First-principles data

orthorhombic K₂Ba₃Ta₂Re₂O₁₃ in #63 / DFT-r2SCAN / shear modulus 89 GPa / Young's modulus 226 GPa
(112̄0) β-sodium azide surface / DFT-r2SCAN / surface energy 0.25 J/m²
GeWTe3 in P-1 / r2SCAN+rVV10 / formation energy -0.09 eV per atom
tetragonal CsInO₂ in #122 / DFT-r2SCAN / density 5.53 g/cm³ / cohesive energy 3.87 eV/atom